Calculated properties

[PBEsol] Au-In-Sn compound AuInSn (space group Amm2), ε_[001] = +2%, uniaxial: density of states within about 0.4 eV of the Fermi level = 0.374 states/eV per atom, energy relative to the unstrained cell = 1.306 meV/atom, uniaxial stress, positive in tension = 1.121 GPa
[PBEsol] Zn5S3Se2 (space group R3m): volume = 20 Å³/atom
[PBE] MnZn2Te3 (space group Cm), -1.6% uniaxial strain along [100]: lattice constant a = 7.616 Å, lattice constant b = 13.22 Å, lattice constant c = 4.297 Å, density = 5.282 g/cm³, mean distance to the nearest neighbour = 2.674 Å, shortest distance from Te to its first shell of neighbours = 2.666 Å
[PBE+U] Sr5Ni2Cr3O14 (strontium nickel chromium oxide) (space group C2/m): largest spin moment on one atom = 2.000 μB